## a-InGaZnO4 obtained at a quenching rate of 270 K ps⁻¹, O atom (bonded to 3 In and 1 Zn; to 3 In and 2 Zn without the defect; 3.16 Å from the defect) at an O vacancy (charge 0; the missing O was bonded to 2 In and 2 Zn; nearest metals In at 1.4 Å, Zn at 2.0 Å, Zn at 2.0 Å, Zn at 3.3 Å and Ga at 3.3 Å)
r2SCAN results
remark: such values missed their lab check; a learned potential made the glass; the structure isn't a minimum in HSE06; includes a lasting rearrangement of the glass
oxygen-17 quadrupolar coupling C_Q: -1.79 MHz
EFG asymmetry parameter η: 0.84